Calculated properties

DFT-PBEsol predicts that the (100) surface plane of KAuBr<sub>3</sub> in C2/m (5.4-Å-thick slab) has a valence band maximum below the vacuum level of 5.28 eV.
r2SCAN+D3(BJ)-ATM gives the (010) surface plane of ordered LiBr<sub>0.5</sub>I<sub>0.5</sub> in Cm (10.8-Å-thick slab) a valence band maximum below the vacuum level of 6.87 eV.
In experiments on HgS (phase not stated), the ionisation energy is 5.9 eV (photoelectric threshold). DFT-HSE06 gives the (001) surface plane of HgS in Pmmn (12.4-Å-thick slab) a valence band maximum below the vacuum level of 5.66 eV.
DFT-r2SCAN gives the (010) surface plane of WSi<sub>3</sub>C<sub>4</sub> in Cm (4.6-Å-thick slab) a valence band maximum below the vacuum level of 4.96 eV.
DFT-HSE06 predicts that the (100) surface plane of Ga<sub>2</sub>AlAs<sub>3</sub> in C2 (18.0-Å-thick slab) has a valence band maximum below the vacuum level of 5.47 eV.
HSEsol gives the (11-20) surface plane of InBiSe<sub>2</sub> in R3m (4.2-Å-thick slab) a valence band maximum below the vacuum level of 5.24 eV.
rVV10 gives a sheet of V2Sn3S10 in C2/m (1 layer) a valence band maximum below the vacuum level of 6.28 eV.
BLYP gives the (010) surface plane of RbH<sub>2</sub>OF in Pnma (4.1-Å-thick slab) (remark: doubtful: the cells may differ in a second way, such as a distortion that only some of them made, so their differences needn't come from the stated change) a valence band maximum below the vacuum level of 6.00 eV.
DFT-HSE06 predicts that the (010) surface of VGaO3 in Cmcm (12.1 Å film) (remark: not the ground state) has a valence band maximum below the vacuum level of 5.30 eV.
DFT-HSE06 gives a sheet of Mg2MnCl6 a valence band maximum below the vacuum level of 7.97 eV.
HISS gives the (100) surface of BaIn2Te4 in I422 (16.9 Å film) a valence band maximum below the vacuum level of 6.16 eV.
DFT-HSE06 gives the (010) surface plane of Pb<sub>4</sub>SnSe<sub>2</sub>Te<sub>3</sub> in Cm (6.7-Å-thick slab) a valence band maximum below the vacuum level of 4.77 eV.
DFT-r2SCAN gives the (100) surface plane of Mg<sub>2</sub>CdZn<sub>2</sub>Te<sub>5</sub> in I-4m2 (4.4-Å-thick slab) a valence band maximum below the vacuum level of 5.71 eV.
DFT-HSE06 predicts that the (10-10) surface plane of rhombohedral NaN<sub>3</sub> (8.4-Å-thick slab) has a valence band maximum below the vacuum level of 4.89 eV.
DFT-HSE06 predicts that the (100) surface plane of YInSe<sub>3</sub> in P2<sub>1</sub>/m (13.9-Å-thick slab) has a valence band maximum below the vacuum level of 6.18 eV.
DFT (LDA) gives the (110) surface plane of Bi<sub>2</sub>SeO<sub>6</sub> in Ccce (8.0-Å-thick slab) a valence band maximum below the vacuum level of 6.93 eV.
BLYP gives the (11-20) surface plane of SrHgO<sub>2</sub> in R-3m (11.5-Å-thick slab) a valence band maximum below the vacuum level of 4.23 eV.
r2SCAN+D4 gives a sheet of CuSO4 in P21/m (3 layers) (remark: not the ground state) a valence band maximum below the vacuum level of 7.70 eV.
r2SCAN+D3(BJ)-ATM predicts that the (11-20) surface plane of Rb<sub>2</sub>AgRhCl<sub>6</sub> in P-3m1 (10.4-Å-thick slab) has a valence band maximum below the vacuum level of 5.69 eV.
revTPSS gives the (11-20) surface plane of AgF<sub>2</sub>H in R-3m (7.4-Å-thick slab) a valence band maximum below the vacuum level of 5.93 eV.
r2SCAN+rVV10 gives the (001) surface of FeBi2F8 in C2/m (8.8 Å film) a valence band maximum below the vacuum level of 2.88 eV.
rSCAN gives an ultrathin sheet of GaS<sub>2</sub> in P-1 (1L) a valence band maximum below the vacuum level of 5.27 eV.
TASK predicts that an ultrathin sheet of PtS<sub>2</sub>Cl<sub>2</sub> in C2/m (2-layer stack) has a valence band maximum below the vacuum level of 7.14 eV.
DFT-r2SCAN gives the (100) surface of Ga4AlN3P2 in C2 (3.8 Å film) a valence band maximum below the vacuum level of 4.91 eV.
TM predicts that the (111) surface of vacancy-ordered double perovskite K2TiCl6 in Fm-3m (5.6 Å film) has a valence band maximum below the vacuum level of 6.93 eV.
DFT-PBEsol predicts that the (11-20) surface plane of KZnP in P6<sub>3</sub>/mmc (6.1-Å-thick slab) has a valence band maximum below the vacuum level of 4.01 eV.
TM predicts that an ultrathin sheet of Zr<sub>2</sub>Sn<sub>3</sub>S<sub>7</sub>Se<sub>3</sub> in Cm (2-layer stack) has a valence band maximum below the vacuum level of 6.27 eV.
DFT-r2SCAN gives a thin (010)-oriented layer of SrTa<sub>2</sub>O<sub>6</sub> (thickness t ≈ 8 Å (ordered-cell indices)) a valence band maximum below the vacuum level of 6.67 eV.
DFT-r2SCAN predicts that the (11-20) surface of KNCO in R3m (12.5 Å film) has a valence band maximum below the vacuum level of 5.80 eV.
DFT-r2SCAN predicts that the (010) surface plane of CuMnBiSe<sub>3</sub> in P2<sub>1</sub>/m (7.8-Å-thick slab) (remark: not the ground state) has a valence band maximum below the vacuum level of 5.19 eV.
r2SCAN+SOC gives the (100) surface of SrScIn in P4/nmm (9.8 Å film) a valence band maximum below the vacuum level of 3.17 eV.
DFT-r2SCAN gives the (10-10) surface of MgPdF6 in R-3 (4.3 Å film) a valence band maximum below the vacuum level of 8.65 eV.